Computed values

With DFT-r2SCAN, we obtain for interstitial P in zinc-blende GeSi [F-43m] (ordered model, charge -1) a distance between P and its 2nd closest neighboring Ge atom of 2.79 angstrom, a k_stretch(P–Ge) for the 2nd closest Ge atom to P of 1.5 eV/Å², a 3rd shortest P–Ge interatomic distance of 3.00 angstrom, a P–Ge stretching force constant for the 3rd nearest Ge atom of 1.5 eV/Å², a 3rd shortest P–Si interatomic distance of 3.06 angstrom and a P–Si stretching force constant for the 3rd nearest Si atom of -0.1 eV/Å².